Calculated properties

compound, symmetry, case, method, remark, result
Au3PdCu4Sn4, "Amm2, orthorhombic", uniaxial strain ε = -1.5% along [100], DFT-PBEsol, doubtful, elastic strain energy 1.956 meV/atom
SnSi4C2Ge3, "Cm, monoclinic", uniaxial strain ε = +1% along [001], PET-OMat-S (machine-learned potential), -, "elastic strain energy 0.993 meV/atom; σ (uniaxial, tension positive) 1.837 GPa"
MnCo7, "P4/mmm, tetragonal", "under uniaxial strain of +4.5% in the [100] direction, other dimensions fixed", PET-OMat-S (machine-learned potential), -, "elastic strain energy 13.82 meV/atom; σ (uniaxial, tension positive) 8.939 GPa"
Ge4S3Se5, C2, +1% biaxial strain in the (001) plane, DFT (LDA), -, elastic strain energy 0.905 meV/atom; mean in-plane stress (negative in compression) 0.640 GPa